Ga3AlP4 (P-43m, no. 215), Ba dopant on an Al site, atomically ordered alloy by r2SCAN with HSE06 band edges (remark: such peaks were too low in GaN; this method missed its lab check on levels) -> emission maximum assuming radiative electron capture by a center of charge 0 0.97 eV